Calculations on the reaction W-O + NH3 → W-NH2 + H-O of one molecule with one W-O bond in amorphous WO3 (at one 1.93 Å bond picked as typical, with the attacked W bonded to 6 O, and the leaving O to 2 W at an angle of 109° to the bond, with the molecule beside it, before it reacts) with r2SCAN+rVV10 (remark: a learned potential made the glass; its cells are open ones, with large voids) yield a net Bader charge of the tungsten atom under attack of 3.04 e, a QTAIM charge of the leaving O atom of -1.03 e, a net Bader charge on the reacting molecule's N of -1.20 e and a QTAIM charge of the transferred H atom of 0.50 e.